Compound & System & Method & Remark & Result \\
\hline
SiHCl3 adsorbed on Si-terminated C54-TiSi2(111) precovered with 1.7 C6H6 per nm² & 1.82 nm² cell & rev-vdW-DF2 & an adsorbed state may be short-lived & longest Cl-Si bond length within the adsorbate 2.06 Å; Si-H bond length within the adsorbate 1.48 Å \\
SiCl₄* on Ni/Si-terminated NiSi(111) precovered with 6.9 CO/nm² & 1.16 nm² of surface per periodic cell & rev-vdW-DF2 & the surface itself rearranges & longest Cl-Si bond length within the adsorbate 2.05 Å \\
SiCl4 adsorbed on Si-terminated CoSi2(111) precovered with 6.3 CH2CHCH2 per nm² & 1.12 nm² cell & rev-vdW-DF2 & the surface itself rearranges; the search may have missed a lower arrangement of the layer & longest Cl-Si bond length within the adsorbate 2.04 Å \\
adsorbed SiHCl₃ on Si-terminated Mo₃Si(110) carrying 5.9 pre-adsorbed I per nm² & 1.35 nm² of surface per periodic cell & rev-vdW-DF2 & - & longest Cl-Si bond length within the adsorbate 2.05 Å; Si-H bond length within the adsorbate 1.48 Å \\